Compound	Space group	Case	Theory	Remark	Result
tetragonal Ir4Ni	I4/m, no. 87	(100) surface, t_film = 6.0 Å	r2SCAN	-	mean distance to the nearest neighbour 2.600 Å; distance between the film's outermost nuclei 5.159 Å; shortest distance between two atoms 2.574 Å
monoclinic Au8In	C2/m, no. 12	neutral C interstitial defect (C_i), supercell of 27 atoms	GAM	-	density of states within about 0.4 eV of the Fermi level 0.280 states/eV per atom
TaMo2	Fd-3m	-	PBEsol	-	volume 16.6 Å³ per atom
trigonal Ti6NiBi2	P31m, no. 157	-	PBEsol	-	density of states within about 0.4 eV of the Fermi level 1.014 states/eV per atom
tetragonal Rb2AsOF5	I4mm, no. 107	-	PBEsol	-	electron effective mass 0.86 electron masses
orthorhombic Sr3LaRuZnO8	Amm2, no. 38	-	HSE06	-	formation energy -2.43 eV per atom
tetragonal MoCoNi2	I4/mmm, no. 139	neutral Co vacancy (V_Co), 36-atom supercell, referenced to the pure elements	HSE06	doubtful: it includes the strain energy of another functional's geometry	formation energy 0.48 eV
tetragonal Ti2NbC2N	I4mm, no. 107	-	vdW-DF3-opt2	-	density of states within about 0.2 eV of the Fermi level 0.360 states/eV per atom